formula, functional, barrier height for holes going from NiCl₂ to Ge [eV], barrier height for electrons going from Ge to NiCl₂ [eV]
R3̄m NiCl₂(0001)/Fd3̄m Ge(111), r²SCAN+rVV10 with HSE06 band edges, -3.04, 0.519